Computed values

[harmonic transition-state theory on optB88-vdW//rev-vdW-DF2] SiH3-elimination step cyclo[CH(SiH3)CHCHCHCH]* → (Cp)* + SiH3* on a Ni/Si-terminated NiSi(010) slab (cell axes ordered b < a < c) (remark: the same calculation in rev-vdW-DF2 missed its lab check on barriers; a pose with a barely broken bond is lower): log10 of the backward rate constant in site⁻¹ s⁻¹ at 300 °C and unit coverages = 1.5
[harmonic transition-state theory on r2SCAN+rVV10//rev-vdW-DF2] MoF6* → MoF5* + F* on Mo(110) precovered with 10.7 F/nm², 1.12 nm² cell (remark: the same calculation in rev-vdW-DF2 missed its lab check on clean surfaces' barriers; the layer rearranges into a higher form than its reference, and a lower one may exist; an adsorbed state may be short-lived; it may split as it lands; the layer has a lower arrangement that the search missed; DFT didn't follow the whole path): log10 of the backward rate constant in site⁻¹ s⁻¹ at 300 °C and unit coverages = 1.0
[harmonic transition-state theory on RPBE//rev-vdW-DF2] dissociation of adsorbed HCOOH to adsorbed HCO and OH on the Rh(211) surface with CH2CHCH2 preadsorbed at a coverage of 2.8 nm⁻², 1.07 nm² cell (remark: an adsorbed state may be short-lived; the layer rearranges into a higher form than its reference, and a lower one may exist): log10 of the backward rate constant in site⁻¹ s⁻¹ at 300 °C and unit coverages = 5.4
[harmonic transition-state theory on RPBE//rev-vdW-DF2] the reaction Si3H8* → SiH3SiH2SiH2* + H* on Si-terminated Mo3Si(110) precovered with 8.9 Si per nm², 1.35 nm² cell: log10 of the backward rate constant in site⁻¹ s⁻¹ at 300 °C and unit coverages = 1.0, log₁₀ of the surface reaction probability per collision from the gas phase at 300 °C = -14.7
[harmonic transition-state theory on r2SCAN+rVV10//rev-vdW-DF2] the reaction O2* → 2 O* on Ru(10-15) precovered with 1.2 dmpd per nm², 1.69 nm² cell, dmpd: 2,4-dimethylpentadienyl (remark: the same calculation in rev-vdW-DF2 missed its lab check on clean surfaces' barriers): log10 of the backward rate constant in site⁻¹ s⁻¹ at 300 °C and unit coverages = -20.3